## methylated amorphous SiO2 (a model of SiOCH), with 2.8 Si-CH3 and 1.4 OH per nm², chlorotrimethylsilane adsorbed, 1.45 nm² cell
r2SCAN+rVV10 results
remark: not checked against measurements; one patch of a glass that a learned potential made; the slab may have a lower form
adsorption energy for molecular (undissociated) adsorption, negative if favorable: -0.61 eV

## pristine Mo(110), reaction OctPO3H2 → C8H18O3P* + H* (by C-H scission; OctPO3H2 = octylphosphonic acid), at a gas pressure of 10 Pa, in a 1.54 nm² simulation cell
transition-state theory on rev-vdW-DF2//r2SCAN+rVV10 results
remark: this method missed its lab check on sticking probabilities; crowded by its periodic images; with estimated vibrations
log10 of the rate constant from the adsorbed state in s⁻¹ at 250 °C: 7.1

## pseudomorphic V film on Rh(100)
r2SCAN+rVV10 results
remark: this method missed its lab check on wetting
film growth energy per atom for ML 1 with unstrained bulk metal as the reference (negative sign = wetting): -0.34 eV
formation energy per atom of monolayer 2 relative to the unstrained bulk metal: -0.06 eV
formation energy per atom of monolayer 3 relative to the unstrained bulk metal: 0.31 eV
γ(1 ML/substrate) − γ(bare substrate), with μ$_{metal}$ = E$_{bulk}$: -0.76 J/m2
average energy per atom to desorb the whole first monolayer as free atoms: 5.25 eV
first-monolayer subsurface energy relative to the surface overlayer, per atom (negative if burial is favoured): -1.00 eV

## 180° polarization domain wall on (31-40) in wurtzite-structure BN, IDB* model, kink interval 3½ cells, step mechanism: kink motion, biaxial strain (in the plane perpendicular to the polarization axis): +4%
DFT-r2SCAN results
remark: not checked against measurements
wall energy: 743.6 mJ/m²
E$_a$ for one-step motion of the whole domain wall, per unit area: 444.5 mJ/m²
polarization change across the domain wall: 402.9 μC/cm²